Relaxed structures from a DFT study of interstitial Mg at the perfect basal screw dislocation in AlN (P63mc)

They can include metastable forms and reference structures, such as a clean host or a free molecule. Learned potentials proposed many of the starting structures, and made any amorphous part.

The defect in the perfect supercell (Al288MgN288), relaxed in r2SCAN:
577
Lattice="16.144 -14.9349 0 16.144 14.9349 0 0 0 12.4276" pbc="T T T"
Al 14.321 -12.458 0.015
N 14.338 -10.547 0.004
N 19.75 -10.451 0.01
Al 12.543 -9.964 0.009
Al 17.933 -9.887 0.03
N 12.551 -8.064 0.004
N 23.319 -8.061 0
N 17.945 -8.006 0.015
Al 8.97 -7.489 0.002
Al 14.334 -7.445 0.014
Al 19.739 -7.435 0.01
N 8.974 -5.59 0.001
N 14.344 -5.555 0.008
N 25.114 -5.58 0.003
N 19.735 -5.547 0.004
Al 7.178 -5.01 0.002
Al 12.549 -4.982 0.002
Al 17.935 -4.978 0
Al 23.326 -4.976 0.003
N 7.18 -3.108 0.001
N 17.936 -3.08 0.001
N 23.321 -3.082 0.003
N 28.684 -3.105 0.011
Al 3.621 -2.585 0.016
Al 8.967 -2.508 -0.001
Al 14.346 -2.499 -0.001
Al 19.732 -2.498 0.001
Al 25.116 -2.501 0.005
N 3.749 -0.736 0.029
N 14.346 -0.601 -0.001
N 19.731 -0.6 0.001
N 25.112 -0.602 0.006
N 30.468 -0.614 0.019
Mg 1.76 -0.296 0.009
Al 17.937 -0.015 0
Al 23.32 -0.015 0.003
Al 28.688 -0.022 0.012
N 17.936 1.882 0
N 23.32 1.883 0.003
N 28.685 1.883 0.007
Al 14.345 2.468 -0.001
Al 19.731 2.467 0.001
Al 25.113 2.47 0.004
N 8.962 4.37 -0.001
N 14.344 4.365 0.001
N 19.731 4.364 0.002
N 25.116 4.368 0.003
Al 17.935 4.947 0.003
Al 23.322 4.949 0.003
Al 7.179 4.974 0
Al 12.549 4.95 0
N 12.545 6.846 0.003
N 17.934 6.844 0.005
N 23.325 6.844 0.003
Al 14.341 7.421 0.011
Al 19.731 7.421 0.007
Al 8.972 7.457 0.001
N 14.332 9.307 0.02
N 19.733 9.313 0.011
Al 12.551 9.931 0.008
Al 17.94 9.905 0.024
N 17.939 11.801 0.036
Al 14.338 12.41 0.009
Al 3.647 2.636 0.103
N 15.257 -13.051 1.544
Al 17.05 -12.463 1.532
Al 4.504 -0.045 1.546
Al 9.862 -0.019 1.548
N 9.855 1.882 1.546
N 11.657 -10.562 1.56
N 17.044 -10.549 1.554
Al 15.246 -9.96 1.556
Al 20.649 -9.91 1.579
N 9.867 -8.077 1.556
N 15.247 -8.057 1.552
N 20.638 -8.028 1.565
Al 11.655 -7.48 1.558
Al 22.434 -7.457 1.556
Al 17.036 -7.448 1.563
N 6.288 -5.609 1.554
N 11.659 -5.581 1.555
N 17.037 -5.556 1.559
N 22.428 -5.564 1.555
Al 9.865 -4.996 1.554
Al 15.243 -4.973 1.559
Al 20.633 -4.972 1.557
Al 26.011 -4.991 1.558
N 4.503 -3.152 1.58
N 9.867 -3.096 1.551
N 15.245 -3.079 1.555
N 20.631 -3.078 1.557
N 26.006 -3.094 1.56
Al 6.279 -2.517 1.556
Al 11.657 -2.502 1.553
Al 17.039 -2.495 1.553
Al 22.425 -2.495 1.557
Al 27.801 -2.507 1.564
N 6.307 -0.611 1.567
N 11.657 -0.603 1.551
N 17.039 -0.599 1.553
N 22.423 -0.599 1.557
N 27.794 -0.606 1.568
Al 15.244 -0.015 1.552
Al 20.629 -0.015 1.555
Al 26.007 -0.016 1.561
Al 31.38 -0.037 1.579
N 4.493 1.89 1.562
N 15.243 1.882 1.552
N 20.629 1.882 1.555
N 26.008 1.883 1.56
Al 6.29 2.478 1.56
Al 11.652 2.468 1.551
Al 17.038 2.466 1.554
Al 22.424 2.467 1.557
Al 27.798 2.473 1.564
N 6.279 4.383 1.554
N 11.653 4.366 1.554
N 17.037 4.361 1.555
N 22.424 4.363 1.556
Al 15.243 4.947 1.557
Al 20.63 4.946 1.557
Al 9.864 4.961 1.552
Al 26.008 4.96 1.558
N 15.243 6.841 1.562
N 20.632 6.841 1.558
N 9.862 6.86 1.554
Al 11.658 7.446 1.556
Al 17.036 7.429 1.562
Al 22.427 7.431 1.555
N 11.655 9.344 1.562
N 17.033 9.323 1.568
Al 15.237 9.915 1.561
Al 20.636 9.9 1.568
N 15.225 11.806 1.564
Al 17.019 12.397 1.602
N 0.816 -0.674 1.704
N 17.946 -13.051 3.093
Al 14.362 -12.465 3.11
N 14.356 -10.561 3.108
N 19.736 -10.55 3.102
Al 12.559 -9.973 3.11
Al 17.938 -9.96 3.108
N 12.559 -8.072 3.108
N 17.94 -8.057 3.107
N 23.322 -8.064 3.107
Al 8.969 -7.49 3.109
Al 14.349 -7.476 3.11
Al 19.73 -7.454 3.112
N 8.973 -5.591 3.107
N 14.35 -5.576 3.108
N 19.731 -5.56 3.109
N 25.113 -5.58 3.111
Al 7.178 -5.006 3.106
Al 12.555 -4.99 3.107
Al 17.937 -4.971 3.109
Al 23.324 -4.981 3.11
N 7.185 -3.107 3.105
N 12.557 -3.091 3.104
N 17.938 -3.077 3.108
N 23.321 -3.085 3.111
N 28.696 -3.1 3.117
Al 3.59 -2.525 3.106
Al 8.972 -2.51 3.106
Al 14.348 -2.497 3.107
Al 19.732 -2.492 3.108
Al 25.115 -2.501 3.113
N 3.594 -0.616 3.105
N 8.98 -0.608 3.107
N 14.348 -0.6 3.106
N 19.73 -0.597 3.108
N 25.113 -0.603 3.115
N 30.472 -0.607 3.139
Al 1.787 -0.037 3.132
Al 7.189 -0.021 3.108
Al 12.555 -0.016 3.104
Al 17.936 -0.014 3.107
Al 23.321 -0.014 3.111
Al 28.694 -0.017 3.121
N 7.181 1.885 3.105
N 12.551 1.882 3.103
N 17.935 1.881 3.108
N 23.321 1.882 3.11
N 28.707 1.887 3.111
Al 3.591 2.476 3.115
Al 8.973 2.474 3.105
Al 14.346 2.467 3.106
Al 19.73 2.465 3.108
Al 25.115 2.47 3.113
N 8.97 4.374 3.107
N 14.345 4.363 3.109
N 19.73 4.36 3.108
N 25.115 4.368 3.111
Al 17.935 4.946 3.11
Al 7.183 4.972 3.107
Al 12.554 4.956 3.106
Al 23.321 4.952 3.11
N 17.936 6.841 3.112
N 23.324 6.849 3.109
N 12.552 6.854 3.109
Al 14.347 7.439 3.113
Al 19.731 7.425 3.111
Al 8.973 7.457 3.108
N 14.345 9.336 3.12
N 19.731 9.317 3.113
Al 12.556 9.936 3.113
Al 17.939 9.914 3.12
N 17.946 11.806 3.135
Al 14.347 12.427 3.119
Al 4.491 -0.03 4.65
N 15.259 -13.051 4.667
Al 17.051 -12.464 4.665
N 11.663 -10.563 4.663
N 17.049 -10.558 4.656
Al 15.251 -9.97 4.663
Al 20.633 -9.956 4.654
N 9.87 -8.078 4.66
N 15.25 -8.067 4.661
N 20.631 -8.056 4.656
Al 11.66 -7.483 4.66
Al 17.039 -7.463 4.657
Al 22.426 -7.468 4.658
N 6.282 -5.601 4.659
N 11.663 -5.584 4.659
N 17.039 -5.566 4.658
N 22.423 -5.57 4.661
Al 9.869 -4.998 4.658
Al 15.244 -4.981 4.659
Al 20.632 -4.97 4.658
Al 26.014 -4.99 4.663
N 4.493 -3.114 4.653
N 9.873 -3.099 4.656
N 15.246 -3.084 4.659
N 20.631 -3.077 4.66
N 26.011 -3.092 4.666
Al 6.284 -2.519 4.655
Al 11.662 -2.505 4.658
Al 17.038 -2.494 4.661
Al 22.424 -2.494 4.662
Al 27.806 -2.504 4.669
N 0.912 -0.604 4.714
N 6.288 -0.613 4.653
N 11.666 -0.606 4.658
N 17.038 -0.599 4.661
N 22.421 -0.598 4.663
N 27.803 -0.604 4.677
Al 9.876 -0.018 4.655
Al 15.244 -0.015 4.66
Al 20.628 -0.014 4.662
Al 26.013 -0.016 4.669
Al 31.402 -0.025 4.679
N 4.491 1.883 4.656
N 9.87 1.883 4.656
N 15.242 1.881 4.66
N 20.628 1.882 4.662
N 26.017 1.884 4.665
Al 6.284 2.477 4.654
Al 11.661 2.472 4.658
Al 17.037 2.466 4.661
Al 22.423 2.466 4.662
Al 27.813 2.471 4.667
N 6.28 4.381 4.656
N 11.659 4.37 4.66
N 17.036 4.361 4.662
N 22.424 4.361 4.661
Al 20.63 4.943 4.66
Al 9.87 4.964 4.658
Al 15.243 4.95 4.662
Al 26.013 4.958 4.662
N 15.242 6.847 4.664
N 20.634 6.836 4.659
N 9.867 6.863 4.66
Al 11.661 7.45 4.663
Al 17.036 7.431 4.664
Al 22.424 7.435 4.66
N 11.659 9.348 4.666
N 17.035 9.327 4.667
Al 15.248 9.933 4.667
Al 20.63 9.92 4.657
N 15.251 11.836 4.672
Al 17.05 12.426 4.675
N 17.948 -13.039 6.244
Al 14.366 -12.464 6.225
N 14.351 -10.559 6.216
N 19.739 -10.541 6.213
Al 12.557 -9.971 6.213
Al 17.94 -9.935 6.199
N 12.558 -8.07 6.213
N 23.324 -8.062 6.21
N 17.946 -8.04 6.204
Al 8.971 -7.491 6.211
Al 14.347 -7.469 6.21
Al 19.732 -7.439 6.197
N 8.976 -5.593 6.21
N 14.349 -5.571 6.21
N 19.731 -5.55 6.207
N 25.114 -5.579 6.215
Al 7.182 -5.01 6.208
Al 12.555 -4.989 6.212
Al 17.934 -4.975 6.212
Al 23.325 -4.978 6.211
N 7.192 -3.11 6.201
N 12.557 -3.091 6.212
N 17.936 -3.08 6.213
N 23.321 -3.083 6.214
N 28.704 -3.095 6.221
Al 3.601 -2.535 6.207
Al 8.976 -2.511 6.207
Al 14.348 -2.499 6.213
Al 19.731 -2.496 6.215
Al 25.115 -2.5 6.217
N 3.606 -0.622 6.2
N 8.983 -0.609 6.204
N 14.349 -0.602 6.214
N 19.73 -0.599 6.215
N 25.11 -0.603 6.217
N 30.513 -0.602 6.243
Al 7.193 -0.023 6.196
Al 12.556 -0.016 6.212
Al 17.936 -0.015 6.215
Al 23.319 -0.014 6.216
Al 28.714 -0.019 6.228
N 7.185 1.883 6.2
N 12.552 1.882 6.214
N 17.935 1.882 6.215
N 23.321 1.883 6.215
N 28.714 1.884 6.223
Al 3.594 2.484 6.195
Al 8.976 2.474 6.206
Al 14.346 2.468 6.214
Al 19.73 2.466 6.215
Al 25.115 2.47 6.215
N 8.973 4.374 6.209
N 14.345 4.364 6.215
N 19.73 4.362 6.215
N 25.116 4.367 6.214
Al 17.934 4.945 6.215
Al 23.322 4.949 6.212
Al 7.188 4.974 6.203
Al 12.554 4.957 6.215
N 17.934 6.839 6.216
N 23.326 6.844 6.208
N 12.553 6.855 6.216
Al 14.348 7.442 6.215
Al 19.729 7.416 6.206
Al 8.974 7.458 6.212
N 14.348 9.34 6.217
N 19.728 9.304 6.197
Al 12.558 9.939 6.218
Al 17.942 9.911 6.213
N 17.949 11.809 6.218
Al 14.356 12.43 6.228
Al 1.815 -0.021 6.259
N 17.023 -10.486 7.731
Al 20.669 -9.869 7.716
N 20.645 -7.999 7.742
N 4.53 -3.207 7.701
N 6.313 -0.618 7.738
Al 4.516 -0.06 7.742
N 4.499 1.884 7.746
Al 6.299 2.479 7.743
Al 20.65 9.86 7.735
N 15.276 -13.043 7.791
Al 17.048 -12.389 7.781
N 11.66 -10.56 7.766
Al 15.235 -9.935 7.761
N 9.867 -8.077 7.766
N 15.237 -8.04 7.769
Al 11.656 -7.48 7.764
Al 17.04 -7.465 7.764
Al 22.44 -7.445 7.761
N 6.302 -5.626 7.761
N 11.66 -5.58 7.765
N 17.039 -5.564 7.764
N 22.432 -5.556 7.767
Al 9.866 -4.998 7.764
Al 15.245 -4.979 7.763
Al 20.632 -4.978 7.766
Al 26.012 -4.991 7.769
N 9.868 -3.097 7.763
N 15.246 -3.082 7.765
N 20.63 -3.08 7.767
N 26.008 -3.093 7.769
Al 6.288 -2.529 7.75
Al 11.658 -2.502 7.764
Al 17.039 -2.496 7.768
Al 22.424 -2.497 7.768
Al 27.803 -2.505 7.772
N 0.939 -0.642 7.806
N 11.66 -0.603 7.764
N 17.039 -0.599 7.768
N 22.422 -0.599 7.769
N 27.794 -0.606 7.768
Al 9.867 -0.019 7.762
Al 15.244 -0.016 7.768
Al 20.628 -0.015 7.769
Al 26.008 -0.015 7.768
Al 31.428 -0.025 7.808
N 9.858 1.883 7.766
N 15.243 1.882 7.768
N 20.628 1.883 7.769
N 26.01 1.884 7.768
Al 11.654 2.469 7.767
Al 17.038 2.466 7.769
Al 22.423 2.467 7.768
Al 27.801 2.474 7.766
N 6.285 4.386 7.754
N 11.654 4.367 7.766
N 17.038 4.362 7.77
N 22.424 4.365 7.767
Al 15.243 4.948 7.767
Al 20.63 4.947 7.767
Al 9.865 4.962 7.766
Al 26.009 4.959 7.767
N 15.244 6.843 7.766
N 20.633 6.845 7.765
N 9.863 6.862 7.767
Al 11.658 7.448 7.769
Al 17.037 7.428 7.767
Al 22.434 7.42 7.765
N 11.656 9.346 7.768
N 17.037 9.326 7.767
Al 15.241 9.919 7.774
N 15.244 11.82 7.781
Al 17.039 12.38 7.758
N 3.753 -0.883 9.199
Al 3.689 2.741 9.164
Al 14.328 -12.45 9.316
N 14.347 -10.539 9.324
N 19.8 -10.371 9.29
Al 12.545 -9.963 9.319
Al 17.931 -9.957 9.307
N 12.55 -8.063 9.32
N 23.317 -8.059 9.318
N 17.939 -8.039 9.315
Al 8.972 -7.491 9.32
Al 19.732 -7.457 9.313
Al 14.331 -7.44 9.31
N 8.976 -5.592 9.319
N 14.343 -5.552 9.315
N 19.733 -5.559 9.319
N 25.115 -5.579 9.323
Al 7.18 -5.017 9.316
Al 12.548 -4.981 9.319
Al 17.936 -4.981 9.32
Al 23.328 -4.974 9.321
N 7.18 -3.115 9.311
N 12.551 -3.084 9.32
N 17.937 -3.082 9.32
N 23.322 -3.08 9.322
N 28.689 -3.104 9.323
Al 3.669 -2.711 9.279
Al 8.968 -2.511 9.315
Al 14.347 -2.501 9.32
Al 19.731 -2.497 9.321
Al 25.116 -2.499 9.323
N 8.972 -0.608 9.313
N 14.347 -0.602 9.321
N 19.73 -0.6 9.322
N 25.112 -0.601 9.324
N 30.457 -0.61 9.316
Al 7.177 -0.029 9.305
Al 12.553 -0.017 9.319
Al 17.936 -0.015 9.322
Al 23.319 -0.015 9.323
Al 28.685 -0.017 9.321
N 7.153 1.884 9.317
N 12.55 1.882 9.32
N 17.936 1.882 9.322
N 23.32 1.883 9.322
N 28.69 1.889 9.322
Al 8.959 2.472 9.319
Al 14.345 2.468 9.321
Al 19.73 2.467 9.322
Al 25.114 2.469 9.322
N 8.962 4.372 9.318
N 14.344 4.366 9.322
N 19.731 4.365 9.322
N 25.117 4.367 9.322
Al 17.935 4.949 9.323
Al 23.323 4.947 9.322
Al 7.176 4.976 9.315
Al 12.549 4.951 9.321
N 12.546 6.847 9.322
N 17.936 6.848 9.324
N 23.327 6.841 9.321
Al 14.342 7.424 9.317
Al 19.734 7.423 9.32
Al 8.972 7.457 9.321
N 14.336 9.312 9.313
N 19.74 9.322 9.314
Al 12.553 9.932 9.323
Al 17.938 9.892 9.32
N 17.954 11.797 9.322
Al 14.343 12.417 9.338
N 17.971 -12.522 9.406
Al 1.89 -0.531 9.448
Al 2.554 1.333 10.732
Al 4.452 -0.214 10.826
N 4.386 1.962 10.84
N 16.831 14.062 10.816
N 15.215 -13.036 10.879
Al 16.833 -12.152 10.895
N 11.659 -10.558 10.877
N 16.974 -10.337 10.912
Al 15.173 -9.859 10.883
Al 20.66 -9.878 10.88
N 9.867 -8.076 10.876
N 15.212 -7.991 10.875
N 20.64 -8.003 10.882
Al 11.656 -7.476 10.876
Al 17.035 -7.465 10.871
Al 22.436 -7.447 10.874
N 6.298 -5.619 10.874
N 11.66 -5.577 10.874
N 17.039 -5.563 10.874
N 22.431 -5.556 10.875
Al 9.864 -4.996 10.874
Al 15.243 -4.982 10.875
Al 20.632 -4.976 10.873
Al 26.012 -4.992 10.877
N 4.516 -3.185 10.884
N 9.863 -3.095 10.872
N 15.244 -3.083 10.874
N 20.631 -3.079 10.874
N 26.006 -3.093 10.878
Al 6.289 -2.535 10.87
Al 11.654 -2.5 10.873
Al 17.038 -2.498 10.874
Al 22.425 -2.496 10.876
Al 27.802 -2.509 10.88
N 6.295 -0.622 10.853
N 11.654 -0.602 10.872
N 17.038 -0.6 10.875
N 22.422 -0.599 10.877
N 27.795 -0.607 10.88
Al 31.364 -0.05 10.874
Al 9.859 -0.02 10.87
Al 15.244 -0.016 10.874
Al 20.628 -0.015 10.876
Al 26.007 -0.016 10.879
N 9.853 1.881 10.87
N 15.243 1.882 10.874
N 20.628 1.882 10.876
N 26.007 1.884 10.877
Al 6.257 2.478 10.865
Al 11.65 2.467 10.873
Al 17.038 2.467 10.875
Al 22.423 2.467 10.877
Al 27.797 2.476 10.878
N 6.276 4.383 10.873
N 11.65 4.364 10.874
N 17.037 4.364 10.876
N 22.424 4.364 10.876
Al 15.243 4.95 10.876
Al 20.63 4.948 10.876
Al 9.861 4.96 10.873
Al 26.008 4.96 10.876
N 15.242 6.848 10.877
N 20.632 6.846 10.876
N 9.86 6.86 10.874
Al 11.657 7.444 10.876
Al 17.038 7.43 10.88
Al 22.433 7.424 10.875
N 11.657 9.343 10.878
N 17.035 9.333 10.883
Al 15.211 9.868 10.883
Al 20.645 9.872 10.886
N 15.17 11.731 10.888
Al 16.966 12.259 10.903
N 17.962 -12.881 12.313
N 12.552 -3.085 12.426
N 8.964 -0.606 12.423
Al 7.162 -0.03 12.42
Al 12.552 -0.017 12.425
N 7.147 1.882 12.414
N 12.549 1.882 12.425
Al 8.955 2.469 12.421
